TiTaCo3Ag (R3m) (on the lattice of TiTaCo3Cu) was studied in PBEsol+DMFT, where its long-time d-shell moment in the paramagnet (maximum over sites) equals 0.194 Bohr magnetons, its largest instantaneous d-shell magnetic moment equals 1.638 Bohr magnetons and its quasi-particle mass in units of the bare band mass equals 1.297.
CuHgAlTe3 (Cm) was studied in r2SCAN+SOC, where its effective mass of electrons equals 0.07 m0.